Simulation summary

ordered Sc0.25Al0.75N [R3m] was studied in PET-MAD-S 1.6+D3(BJ) (machine-learned potential), where its volume equals 11.3 Å³/atom. Within SevenNet-0 (machine-learned potential), Bi2FO4Tl [C2/m] is found to have a lowest optical phonon at the zone centre (negative if imaginary) of 43.55 cm⁻¹. Within r²SCAN, As2GaIn2Sb [P-3m1] (applied [0001]–[1-100] shear of +1.12%) is found to have a mean distance to the nearest neighbour of 2.792 Å, a shortest distance from Sb to its first shell of neighbours of 3.054 Å and a longest distance from Sb to its first shell of neighbours of 3.089 Å. Within HSE06, AuPtSr8 [C2/m] is found to have a density of states within about 0.4 eV of the Fermi level of 0.780 states/eV per atom, a highest zone-centre vibration of the computed cell of 123.9 cm⁻¹ and an energy of mixing from Sr4Pt and Sr4Au in the P2/m structure of 1.136 meV/atom. Within r²SCAN, CGe3 [P-3m1] is found to have an elastic Debye temperature of 412.5 K. ordered VI0.75Br1.25 [Cm] was studied in LDA+U (remark: not the ground state; doubtful), where its mean electron mass equals 2.94 m_e. CaNa2SiSTe3 [Cm] was studied in PET-OMat-S (machine-learned potential), where its energy of formation equals -0.91 eV/atom. Within HSE06, Al2LaPtGa [I4mm] (remark: doubtful: it includes the strain energy of another functional's geometry) is found to have an energy of formation of -1.04 eV/atom. Within LDA, MnTe4Zn3 [P-42m] (remark: doubtful: it includes the strain energy of another functional's geometry) is found to have an energy of formation of -0.20 eV/atom. Within r²SCAN, pyrite-type RuS2 [Pa-3] (remark: without LO-TO splitting) is found to have a top optical phonon of 430 cm-1. Fe2NaSe4Tl [C2] was studied in r²SCAN (remark: doubtful: it relaxed to a cell whose proportions differ from the given one's by over 8%; without LO-TO splitting), where its top optical phonon equals 297 cm-1. ordered K0.5Na0.5Mg0.25Zn0.75P [Fmm2] was studied in HSE06, where its longest distance from P to its first shell of neighbours equals 2.571 Å. Li2GaO2F [P-3m1] was studied in LDA, where its energy of formation equals -2.56 eV/atom. Ta3W5 [Im-3m] was studied in HISS, where its density of states within about 0.2 eV of the Fermi level equals 0.523 states/eV per atom. Within PBEsol, BaSrMn2Sn2Sb2 [Amm2] is found to have an energy of formation of -0.35 eV/atom. Within r²SCAN+D3(BJ)-ATM, Al4GeHfO10 [Amm2] (2.5 GPa) is found to have a volume of 10.3 Å³/atom. Within PBEsol, Co3Mo2Ni [P-6m2] (remark: doubtful) is found to have a lowest optical phonon at the zone centre (negative if imaginary) of 75.21 cm⁻¹. anti-ThCr2Si2-type BiGd2O2 was studied in HSE12, where its theoretical band gap equals 0.00 eV. beta-Mg2P2O7 [C2/m] was studied in DD-RSH-CAM, where its theoretical smallest direct gap equals 10.41 eV. Pd2Ga2Ge [P-3m1] was studied in MACE-MPA-0 (machine-learned potential), where its energy of formation equals -0.42 eV/atom. Within SevenNet-l3i5 (machine-learned potential), Cu7Ti [Fm-3m] is found to have a volume of 12.5 Å³/atom. SSeSn [I212121] was studied in r²SCAN, where its volume equals 30.8 Å³/atom. CaGa2SiZn [Imm2] was studied in mBEEF, where its density of states within about 0.2 eV of the Fermi level equals 0.201 states/eV per atom. Cl [P21/c] (3 GPa) was studied in HSE06+D3, where its theoretical smallest direct gap equals 4.080 eV.